First-principles data

polar orthorhombic HfO2 (Pca21, #29), defect pair of substitutional yttrium on the hafnium site and a vacant oxygen site, charge 0, spin 1/2, on the O site with 3 Hf at a mean 2.10 Å, about C1 symmetry, nucleus: O with 4 Hf at 2.09 to 2.33 Å, 2.2 Å from the atom with the most spin
functional: PBEsol on HSE06 geometries
remark: the electron may be partly the host's own; the sign means little, as η is near 1
C_Q(¹⁷O): 0.93 MHz